shandite-type Co₃InSnS₂ by HSE06 => theoretical band gap 0.72 eV
Pb₃Sn [P6₃/m] by r2SCAN+rVV10 => magnetic moment 0.00 μB/atom